Computed values

Ni2B (P63/mmc) by DFT-LDA → ΔEf -0.15 eV atom⁻¹; vs experiment: Ni2B (tetragonal, I4/mcm): formation enthalpy = -63.8 kJ/mol (298 K)
rhombohedral Mg2HgZn2Te5 (R3m, rhombohedral) by HSE → ΔEf -0.71 eV atom⁻¹
monoclinic CoAlSi (P21/m, monoclinic) by mBEEF → ΔEf -0.40 eV atom⁻¹
trigonal Ga5AlP3Sb3 (P3m1, trigonal) by DFT-LDA (remark: doubtful: it includes the strain energy of another functional's geometry) → ΔEf -0.22 eV atom⁻¹
tetragonal Mo2CuRh (P4/mmm, tetragonal) by MS2 (remark: doubtful: it includes the strain energy of another functional's geometry) → ΔEf 0.07 eV atom⁻¹
tetragonal TiRhCu2 (P4/mmm, tetragonal) by GGA-PBEsol → ΔEf -0.30 eV atom⁻¹
In3AlAs2SbP (Cm) by DFT-LDA → ΔEf -0.22 eV atom⁻¹
trigonal In3GaAl2As6 (P3m1, trigonal) by r²SCAN+D4 → ΔEf -0.43 eV atom⁻¹
calcium titanate-type MgAl2O4 by GAM → ΔEf -2.27 eV atom⁻¹; vs experiment: MgAl2O4 (spinel, Fd-3m): formation enthalpy = -552.6 kcal/mol (298.15 K, equilibrium)
rhombohedral MgMoBr6 (R-3, rhombohedral) by DFT-LDA (remark: doubtful: it includes the strain energy of another functional's geometry) → ΔEf -1.14 eV atom⁻¹
tetragonal BaRhIrSn2 (I-4m2, tetragonal) by DFT-LDA → ΔEf -0.53 eV atom⁻¹
orthorhombic Nb3Ru (Immm, orthorhombic) by GGA-PBEsol → ΔEf -0.19 eV atom⁻¹
monoclinic Na2Ag3F4Br (Cm, monoclinic) by GGA-PBEsol → ΔEf -1.42 eV atom⁻¹
monoclinic Ba2LaTaO6 (P21/c, monoclinic) by MACE-MPA-0+D3(BJ) (machine-learned potential) → ΔEf -3.33 eV atom⁻¹
orthorhombic Mg2ZnCd2O5 (Imm2, orthorhombic) by DFT-LDA → ΔEf -1.84 eV atom⁻¹
tetragonal Pd2InCu3 (P4/mmm, tetragonal) by r²SCAN+SOC → ΔEf -0.12 eV atom⁻¹
hexagonal BaPdAs (P-6m2, hexagonal) by rSCAN → ΔEf -1.03 eV atom⁻¹
trigonal YScInN3 (P3m1, trigonal) by GGA-PBEsol → ΔEf -1.25 eV atom⁻¹
tetragonal CsKLi2S2 (P4mm, tetragonal) by GGA-PBEsol → ΔEf -1.24 eV atom⁻¹
monoclinic Sr6Te4SSe (C2/m, monoclinic) by HSE → ΔEf -2.03 eV atom⁻¹
Hg2Zn3S3Se2 (R3m) by DFT-LDA (remark: doubtful: it includes the strain energy of another functional's geometry) → ΔEf -0.51 eV atom⁻¹
hexagonal Na2Cu2SeTe (P-6m2, hexagonal) by GGA-PBEsol → ΔEf -0.50 eV atom⁻¹
orthorhombic WRuAg2 (Cmcm, orthorhombic) by optB88-vdW (remark: doubtful: it includes the strain energy of another functional's geometry) → ΔEf 0.50 eV atom⁻¹
SrAs2Sc2O7 (R32) by r²SCAN+D3(BJ) → ΔEf -2.62 eV atom⁻¹